Q: What does r²SCAN give for CrNb3Se6 [P6322]?
A: The G is 56.8 GPa, the elastic modulus is 135 GPa, the ν is 0.19, the volumetric mass density is 6.58 g/cc, the K is 69.8 GPa and the A$_{U}$ is 0.16.